First-principles data

With GGA-PBEsol, we obtain for Hf2Ga3 (Fdd2) (at the r2SCAN equilibrium geometry, lattice constants ordered c < a < b) an areal ballistic conductance for transport normal to the (111) plane of 0.453 ×10¹⁵ S/m². With PBE0-D3(BJ)//ωB97X-D3(BJ), we obtain for the reaction B(SH)3(g) → B(SH)2(g) + SH(g) (remark: not checked against measurements) an energy required to break the bond at T = 0 K of 4.23 eV. With DD-RSH-CAM, we obtain for Mo on Si's site in HfSiO4 (I41/amd) (remark: a further charge may be stable; the carriers may be the host's own; a charge may not be stable) a minimum stable charge state of -4 e. With r²SCAN+rVV10, we obtain for pseudomorphic tungsten on zinc (0001) (remark: this method missed its lab check on wetting) an energy per atom to add ML 1, referenced to strain-free bulk metal (negative if wetting) of 1.87 eV, a ΔEf (ML 2) per atom vs. unstrained bulk metal of 0.81 eV, a ΔEf (ML 3) per atom vs. unstrained bulk metal of 0.87 eV, a surface energy change Δγ at 1 ML, with the film metal referenced to its bulk of 5.14 J/m², a mean adatom binding energy in the first ML, gas-phase atom reference (positive = bound) of 6.48 eV and an energy per atom for the first ML to go subsurface, under the outermost substrate layer of -0.55 eV. Calculations on an O atom (bonded to 2 Al at 1.71 to 1.72 Å with an angle of 141°; 5.7 Å from the defect's centre; 1.5 Å into the amorphous Al2O3 from the interface at the N face (000-1) of Al0.25Ga0.75N) at an O vacancy (charge 0; 2.9 Å into the amorphous Al2O3 from the interface at the N face (000-1) of Al0.25Ga0.75N) in a stack of Al2O3 on Al0.25Ga0.75N(0001) with PBEsol ΔSCF on HSE06 geometries (remark: atoms' shifts narrowly missed their lab check; one small model of the interface; the glass has partly ordered) yield an oxygen 1s binding energy minus its average over the interior of the amorphous Al2O3 lacking the defect of -1.30 eV, an O 1s ΔBE (initial-state part, ref. mean BE inside a-Al2O3 without the defect) of -1.07 eV and a final-state contribution to the O 1s core-level shift relative to the mean line inside defect-free amorphous Al2O3 of -0.23 eV. With LAK on r²SCAN geometries, we obtain for an O atom (bonded to 2 Ga and 1 Zn; 2.99 Å from the defect) at an O vacancy (charge 0; the missing O was bonded to 1 Ga and 2 Zn; nearest metals Zn at 1.5 Å, Ga at 1.7 Å, Zn at 1.9 Å, Zn at 3.2 Å and Zn at 3.5 Å) in amorphous InGaZnO4 generated with a cooling rate of 3 K/ps (remark: such values missed their lab check; a learned potential made the glass) a ¹⁷O quadrupolar coupling constant C_Q of 4.37 MHz. Calculations on H2S adsorbed on bare AlN(10-10) (coverage 1.08 per nm², reacted: split into SH (on Al) and H (on N), 1 S-H bond opened) with r²SCAN+rVV10 yield a min. d(S–Al), adsorbate S to surface Al of 2.24 Å and a min. d(H–N), adsorbate H to surface N of 1.02 Å. Calculations on SiCl3* on Si-terminated TiSi(210) (cell axes b < c < a) with rev-vdW-DF2 (remark: this method missed its lab check) yield a formation energy E_f with respect to gaseous HCl, SiH4 and H2 of -4.01 eV. With optB88-vdW//rev-vdW-DF2, we obtain for the reaction Ru(PhEt)(chd)* → Ru(cyclo[CH2CHCHCHCHCH])(PhEt)* + H* on Ru(0001) precovered with 7.5 NH per nm² (1.59 nm² cell, PhEt: ethylbenzene, chd: 1,3-cyclohexadiene) (remark: the same calculation in rev-vdW-DF2 missed its lab check on clean surfaces' barriers; it binds differently on the clean surface) an ETS(covered) − ETS(clean), both relative to the gas phase of 0.53 eV. With rev-vdW-DF2//r²SCAN+rVV10, we obtain for the reaction O-H* + Ru(acac)2(CO)2 → O-Ru(acac)(CO)2* + Hacac (Ru(acac)2(CO)2 = bis(acetylacetonato)dicarbonylruthenium) on Cu2O(100) with 5.6 bridging OH per nm² (a model of copper's native oxide) (1.43 nm² cell) (remark: not checked against measurements) an adsorbed-product state energy with respect to the isolated reactants of -0.53 eV, a reaction energy to the fully separated products, referenced to the separated reactants of 0.66 eV and a byproduct desorption energy, E_des of 1.19 eV. With HSE06//r²SCAN+rVV10, we obtain for a single Zn atom adsorbed on the bare (-111) surface of monoclinic ZrO2 (remark: the same calculation in r2SCAN+rVV10 missed its lab check on barriers) an adatom migration barrier for hopping in the most favourable direction of 0.048 eV and a ΔE_hop, second easiest direction of 0.059 eV. With r²SCAN+rVV10, we obtain for SiHCl3 on wurtzite-type ZnO(10-10) bearing 3.0 singly coordinated OH, 3.0 bridging OH and 3.0 molecular H2O per nm² (undissociated, 0.75 molecules/nm²) (remark: at best metastable, as a reacted form is lower in r2SCAN+rVV10; a bond of the surface opens) a net QTAIM charge of the adsorbate of 0.09 e and a vacuum level shift upon adsorption of 0.94 eV. Calculations on the band of the bend of NH bonded to two Si (the 4th highest in wavenumber of 4 such; one mode per cell) at the reacting site after the step N-H* + Si(nPr)Cl3 → N-Si(nPr)Cl2* + HCl on (0001)-oriented β-Si3N4 with 6.0 NH2 and 6.0 NH surface species per nm² (in-plane cell area of 1.5 nm²) with r²SCAN+rVV10 (remark: not checked against measurements; the product may have lower forms) yield a per-cell infrared absorption intensity for light polarized normal to the surface of 2.6 km/mol. Calculations on gaseous P(NMe2)2 (name: bis(dimethylamido)phosphorus) with ωB97M-V without VV10//ωB97X-D3(BJ) (remark: not checked against measurements) yield an electronic contribution to the mean static polarizability of 15.3 Å^3. Calculations on a Zn atom (bonded to 4 O; 2.32 Å from the defect) at interstitial H (charge +1; as a hydroxyl; nearest metals Zn at 2.3 Å, Zn at 2.5 Å, In at 2.7 Å, Ga at 2.9 Å and Ga at 3.0 Å) in amorphous In-Ga-Zn oxide (In:Ga:Zn = 2:2:1) with r²SCAN (remark: not checked against measurements; a learned potential made the glass; includes a lasting rearrangement of the glass; without the cell's charged background, about 0.2 eV higher per unit of positive charge; with the core hole its sign may differ) yield a Zn 1s binding energy shift in the initial-state approximation, relative to the Zn mean in the pristine film of -0.26 eV and a ΔEB(Zn 1s, initial state) with respect to the same site in the defect-free cell of 0.13 eV. Calculations on a Ga atom (bonded to 4 O; 3.76 Å from the defect) at interstitial H (charge +1; as a hydroxyl; nearest metals Ga at 2.4 Å, In at 2.7 Å, Ga at 2.8 Å, Ga at 3.0 Å and In at 3.2 Å) in amorphous InGaO_x (In/Ga = 2/1) with r²SCAN (remark: such values missed their lab check; a learned potential made the glass) yield a ⁷¹Ga quadrupolar coupling constant C_Q of 16.9 MHz and an electric field gradient asymmetry parameter of 0.76. Calculations on substitutional iron on the titanium site (FeTi) in titanium mononitride (Fm-3m) with PBEsol on r²SCAN geometries (remark: not checked against measurements) yield a defect formation energy of dissolved Fe, chemical potentials fixed by bulk Fe and bulk Ti of 4.04 eV. Calculations on the gas-phase dissociative ionization e⁻ + WPhF5 → WF5 + Ph⁺ + 2 e⁻ with ωB97M-V//ωB97X-D3(BJ) (remark: not checked against measurements) yield a 0 K thermochemical threshold energy of 10.46 eV. With G0W0@r²SCAN + r²SCAN relaxation energies, we obtain for zinc in an interstitial position (Zn_{i}) in silicon carbodiimide nitride (Aea2) (remark: a lower state may be missing; the host's gap may be too narrow; not converged with the cell's size; not checked against measurements) a (+2/0) transition level above the valence band of 3.35 eV. With rev-vdW-DF2//r²SCAN+rVV10, we obtain for the reaction Hf(NMe2)4 → C8H23HfN4* + H* (by C-H scission; Hf(NMe2)4 = tetrakis(dimethylamido)hafnium) at a full inhibitor layer of (dimethylamino)trimethylsilane (bound by SiMe3(NMe2) → SiC5H14N* + ½ H2; 1.8 per nm²) on bare Pt(111) (1.67 nm² cell) (remark: not checked against measurements; from a constrained structure, not a true saddle) a transition-state energy relative to the separated reactants of 0.20 eV, an activation energy Ea referenced to the adsorbed state of 0.82 eV and a transition-state destabilization by the inhibitor (positive if raised), inhibited minus uninhibited surface at their respective best sites of 2.96 eV. Calculations on the reaction Zr* + 4 F* + 4 HI(g) → Zr vacancy + ZrI4(g) + 4 HF(g) at a top Zr atom (originally bonded to 6 F) on β-ZrF4(100) (1.54 nm² cell) with rev-vdW-DF2//r²SCAN+rVV10 (remark: r2SCAN+rVV10 missed its lab check on which materials etch) yield an overall energy of reaction per atom etched of 3.88 eV. With rev-vdW-DF2, we obtain for the Si adatom on the mixed Al/Ni-terminated NiAl(110) surface (most favorable site, 1.4 Si atoms nm⁻²) a height of Si relative to the top atomic plane of the clean surface of 1.64 Å, a minimum Si–Ni interatomic distance of 2.27 Å, a minimum Si–Al interatomic distance of 2.68 Å and a Bader effective charge of Si of -0.11 e. Calculations on MoO2Cl2 adsorbed on a full inhibitor layer of 1,2,4-triazole (bound by triazole + OH* → C2H2N3* + H2O; 2.7 per nm²) on amorphous Al2O3 with 7.2 OH per nm² (1.11 nm² cell) with transition-state theory on optB88-vdW//r²SCAN+rVV10 (remark: not checked against measurements; one patch of a glass that a learned potential made; the slab has a lower form; with estimated vibrations) yield an Arrhenius Ea for molecular desorption at 400 °C of 1.22 eV, a 250 °C rate constant for desorption as the intact molecule, as log10(k/s⁻¹) of 5.5, a 400 °C rate constant for desorption as the intact molecule, as log10(k/s⁻¹) of 8.2 and a 550 °C rate constant for desorption as the intact molecule, as log10(k/s⁻¹) of 9.8. Calculations on an O vacancy holding two H in amorphous In-Ga-Zn oxide (In:Ga:Zn = 1:4:1) (site-averaged, EF at the CBM, relative to ½O2 and ½H2) with HSE06 (relaxed in HSE06) (remark: a learned potential made the glass; not checked against measurements) yield a defect formation energy, q = +2 of 3.72 eV and a defect formation energy, q = 0 of 4.01 eV.